Calculated properties

* Bi2SSe2 in R-3m, sheet, 3 layers: PBE+D3(BJ) ionization energy 5.49 eV
* barium strontium mercury arsenide BaSrHgAs2 in #156, (11-20) face, t_film = 4.6 Å: GGA-PBE ionization energy 3.90 eV